First-principles data

Within r2SCAN+rVV10, TiSi2 (001) (Fddd)/YGa2 (11-20) (P6/mmm) is found to have a separation work of 2.63 J m⁻², a shortest interatomic distance across the interface of 2.48 Å and a work function difference (TiSi2 minus YGa2) of -0.60 eV.